Computed values

Ti4CuSi4 (C2/m), (010) surface, 3.6 Å film / DFT (PBEsol) / surface energy per unit area 2.49 J/m²
ScGeTaO6 (100) (P42nm), t_film = 9.3 Å / rVV10 (remark: doubtful: it includes the strain energy of another functional's geometry) / surface energy per unit area 1.34 J/m²
SrLaCo (100) (Cmcm), t_film = 3.9 Å / DFT (PBEsol) (remark: doubtful: a label or description may not fit the structure that was computed) / surface energy per unit area 0.66 J/m²
AlB2 (10-11) (P6/mmm), t_film = 14.2 Å / SevenNet-l3i5 (machine-learned potential) / surface energy per unit area 1.28 J/m²
Fe2Ir (C2/m), (110) surface, 10.5 Å film / HSE06 hybrid DFT (remark: doubtful: it includes the strain energy of another functional's geometry) / surface energy per unit area 2.51 J/m²
Mg2NiAg (110) (Fm-3m), t_film = 11.1 Å / DFT (PBEsol) / surface energy per unit area 1.13 J/m²
ordered In0.2Al0.8Sb (100) (I-4), t_film = 19.7 Å / DFT (PBEsol) / surface energy per unit area 0.85 J/m²
Pt5NiCu6 (Immm), (001) surface, 11.4 Å film / DFT (PBEsol) / surface energy per unit area 2.05 J/m²